Calculated properties

ensemble Monte Carlo (on r2SCAN's valleys corrected by HSE06) run on Li2GeSe3 [Amm2, No. 38] (remark: with couplings borrowed from higher states) finished: (v_peak − vd(2E_peak))/v_peak for electrons = 17 %, peak drift velocity vp of electrons = 1.22 10⁷ cm/s, electric field to reach 90% of the maximum electron drift velocity = 89 kV/cm, electron mobility parallel to the electric field (Monte Carlo) = 250 cm²/Vs, average electron energy at 100 kV/cm = 0.110 eV, mean electron velocity over the first 50 nm of travel (E = 100 kV/cm) = 1.16 10⁷ cm/s
ensemble Monte Carlo (on r2SCAN's valleys corrected by HSE06) run on InYSe3 [R3m, No. 160] finished: (v_peak − vd(2E_peak))/v_peak for electrons = 27 %, peak drift velocity vp of electrons = 1.23 10⁷ cm/s, electric field to reach 90% of the maximum electron drift velocity = 39 kV/cm, electron mobility parallel to the electric field (Monte Carlo) = 350 cm²/Vs, threshold field Eth for peak electron velocity = 54 kV/cm, average electron energy at 100 kV/cm = 0.545 eV
ensemble Monte Carlo (on r2SCAN's valleys corrected by HSE06) run on InMg2AgS4 [Cm, No. 8] finished: (v_peak − vd(2E_peak))/v_peak for electrons = 25 %, peak drift velocity vp of electrons = 1.82 10⁷ cm/s, electric field to reach 90% of the maximum electron drift velocity = 75 kV/cm, electron mobility parallel to the electric field (Monte Carlo) = 350 cm²/Vs, threshold field Eth for peak electron velocity = 110 kV/cm, average electron energy at 100 kV/cm = 0.269 eV
ensemble Monte Carlo (on r2SCAN's valleys corrected by HSE06) run on AgInSiSe4 [I-4] finished: (v_peak − vd(2E_peak))/v_peak for electrons = 24 %, peak drift velocity vp of electrons = 1.33 10⁷ cm/s, electric field to reach 90% of the maximum electron drift velocity = 27 kV/cm, electron mobility parallel to the electric field (Monte Carlo) = 550 cm²/Vs, threshold field Eth for peak electron velocity = 38 kV/cm, average electron energy at 100 kV/cm = 0.437 eV